With r2SCAN, we obtain for VNbAs2Cl2 (P2/m) a maximum spin magnetic moment on a single atom of 1.878 Bohr magnetons.
Calculations on Zn4CrGaO7 (P63/mmc) with r2SCAN yield a maximum spin magnetic moment on a single atom of 3.000 Bohr magnetons.
With PBEsol, we obtain for K2NiF4-type dirubidium manganese tetrafluoride (-0.75% biaxial strain in the (001) plane) a maximum spin magnetic moment on a single atom of 4.484 Bohr magnetons, an energy relative to the unstrained structure of 0.741 meV per atom and a mean in-plane normal stress in the tension-positive convention of -0.622 GPa.
With LDA, we obtain for cubic MnSe (manganese monoselenide) (F4̄3m, #216) (spins alternating (111) planes) a maximum spin magnetic moment on a single atom of 3.705 Bohr magnetons and an energy relative to the FM-initialized state of -283.8 meV per Mn atom.
With PBE+U, we obtain for triclinic GeCrO₃ (P1̄, #2) a maximum spin magnetic moment on a single atom of 3.710 Bohr magnetons.
With PBE+U, we obtain for orthorhombic FeWO₃F₂ (Cmcm, #63) a maximum spin magnetic moment on a single atom of 3.760 Bohr magnetons.
Calculations on cubic rubidium nickel trifluoride (Pm3̄m, #221) (on the lattice of KNiF3) with RPBE yield a maximum spin magnetic moment on a single atom of 1.597 Bohr magnetons.
With r2SCAN, we obtain for triclinic MnZn₇Ge₄O₁₆ (P1̄, #2) a maximum spin magnetic moment on a single atom of 4.550 Bohr magnetons.